DFT results

According to RPBE on r2SCAN geometries, Ge diffusing by the vacancy mechanism in molybdenum monocarbide (space group #187) (occupying the C lattice site, associated with a missing C atom) (remark: not checked against measurements; activation energies built on it missed their lab check) has an Em in the (001) plane of 2.58 eV, an upper bound on the barrier to 3D long-range migration, Em of 4.75 eV and a highest transition-state energy among the impurity hops, referenced to the ground-state impurity–vacancy complex of 2.32 eV.
At the PBEsol on r2SCAN geometries level, Zn migration by the vacancy mechanism in Zr (space group P63/mmc) (on Zr's site, paired with a vacancy of Zr) (remark: not checked against measurements) shows an Em in the (001) plane of 0.88 eV, an upper bound on the barrier to 3D long-range migration, Em of 0.95 eV, a highest transition-state energy among the impurity hops, referenced to the ground-state impurity–vacancy complex of 0.88 eV and a vacancy–solute binding energy, positive for attraction of 0.03 eV.
At the DFT (r2SCAN) level, Ca diffusing by the vacancy mechanism in dinickel silicide (space group #62) (Ni sublattice, paired with V_Ni, lattice parameters b < a < c) (remark: not checked against measurements; an upper bound; activation energies built on it missed their lab check) shows a migration energy along [100] of 1.74 eV and an upper bound on the barrier to 3D long-range migration, Em of 1.89 eV.
According to DFT (r2SCAN), Ga diffusing by the vacancy mechanism in niobium diboride (space group #191) (occupying the Nb lattice site, associated with a missing Nb atom) (remark: not checked against measurements; the ideal crystal is unstable in this method; activation energies built on it missed their lab check) has an Em in the (001) plane of 4.62 eV, an upper bound on the barrier to 3D long-range migration, Em of 8.16 eV and a highest transition-state energy among the impurity hops, referenced to the ground-state impurity–vacancy complex of 4.62 eV.
According to RPBE on r2SCAN geometries, Mo diffusing by the vacancy mechanism in hafnium monocarbide (space group #225) (occupying the Hf lattice site, associated with a missing Hf atom) (remark: not checked against measurements; a lower path may be missing; activation energies built on it missed their lab check) has a migration energy for three-dimensional diffusion of 5.44 eV and a highest transition-state energy among the impurity hops, referenced to the ground-state impurity–vacancy complex of 5.44 eV.
At the DFT (r2SCAN) level, Be migration by the interstitial mechanism in WSi2 (space group I4/mmm) (remark: not checked against measurements) shows a migration energy along [001] of 3.03 eV and an upper bound on the barrier to 3D long-range migration, Em of 3.34 eV.
At the DFT-PBEsol level, diffusion of the pair of substitutional S and a vacancy on Si sites along the coherent interface of C54 TiSi2(001) with O-terminated α-quartz SiO2(0001) (1:1 commensurate surface cells, twist angle 0.1°, in-plane strains of -2.9% and -3.4% in SiO₂, axes chosen so that a < b < c) (remark: the same calculation in r2SCAN missed its lab check; an idealized interface; may depend on the cell's width) shows a migration energy along [110] of 2.14 eV, a migration energy in the plane, orthogonal to [110] of 2.14 eV, a minimum migration barrier over directions, relative to the bulk value of 1.15 eV and a migration barrier in the easiest direction minus the bulk's, plus the segregation energy of -1.61 eV.
At the DFT-PBEsol level, Ca interstitial migration in cassiterite (stannic oxide) (path: the lowest for long-range travel along one line, charge +2) (remark: not checked against measurements) shows a migration energy of 0.19 eV, a ΔVm (> 0 if the migration barrier rises under compression) of 0.2 Å^3, a slope of migration energy vs. tensile biaxial strain in the (001) plane of -36 meV/% and a strain derivative of the migration barrier for uniaxial stress along [100] (tensile strain positive) of -7 meV/%.
At the DFT (r2SCAN) level, Rh interstitial migration in tungsten semicarbide (space group #162) (remark: not checked against measurements) shows an Em in the (001) plane of 1.54 eV, a migration energy for three-dimensional diffusion of 2.48 eV and a formation energy of the highest transition state for Rh migration, referenced to bulk Rh of 5.50 eV.
According to rev-vdW-DF2, diffusion of the interstitial C in bulk Al3Sc (remark: the same calculation in r2SCAN missed its lab check) has an Em of 1.77 eV.
At the optB86b-vdW on r2SCAN geometries level, In diffusing by the vacancy mechanism in nickel monoaluminide (space group #221) (starting from In_Ni + V_Ni, lowest-energy pair with In moved to the Al site) (remark: not checked against measurements; an upper bound; activation energies built on it missed their lab check) shows a migration energy for three-dimensional diffusion of 2.48 eV and a highest transition-state energy among the impurity hops, referenced to the ground-state impurity–vacancy complex of 1.15 eV.
According to optB86b-vdW on r2SCAN geometries, Ir diffusing by the vacancy mechanism in vanadium mononitride (space group #187) (occupying the N lattice site, associated with a missing N atom) (remark: not checked against measurements; an upper bound; activation energies built on it missed their lab check) has a migration energy for three-dimensional diffusion of 3.79 eV and a highest transition-state energy among the impurity hops, referenced to the ground-state impurity–vacancy complex of 1.16 eV.
At the PBEsol on r2SCAN geometries level, Ir diffusing by the vacancy mechanism in Ru₂Al₃ (space group #139) (occupying the Ru lattice site, associated with a missing Ru atom) (remark: not checked against measurements; activation energies built on it missed their lab check) shows an Em in the (001) plane of 3.51 eV, an upper bound on the barrier to 3D long-range migration, Em of 6.83 eV and a highest transition-state energy among the impurity hops, referenced to the ground-state impurity–vacancy complex of 3.51 eV.
According to DFT (r2SCAN), Ge diffusing by the vacancy mechanism in divanadium nitride (space group #162) (occupying the V lattice site, associated with a missing V atom) (remark: not checked against measurements; activation energies built on it missed their lab check) has an Em in the (001) plane of 3.28 eV, an upper bound on the barrier to 3D long-range migration, Em of 3.36 eV and a highest transition-state energy among the impurity hops, referenced to the ground-state impurity–vacancy complex of 3.28 eV.
At the hybrid DFT (HSE06) level, diffusion of the pair of substitutional Ge and a vacancy on Si sites along the Σ5 (001) twist grain boundary in diamond-cubic Si (charge state 0) (remark: not checked against measurements) shows a migration energy along [310] of 2.33 eV, a minimum migration barrier over directions, relative to the bulk value of 1.72 eV and a migration barrier in the easiest direction minus the bulk's, plus the segregation energy of -0.86 eV.
According to DFT (r2SCAN), Mn diffusing by the vacancy mechanism in osmium (space group #194) (occupying the Os lattice site, associated with a missing Os atom) (remark: not checked against measurements) has an Em in the (001) plane of 3.01 eV, an upper bound on the barrier to 3D long-range migration, Em of 3.14 eV, a highest transition-state energy among the impurity hops, referenced to the ground-state impurity–vacancy complex of 1.41 eV and a vacancy–solute binding energy, positive for attraction of 0.13 eV.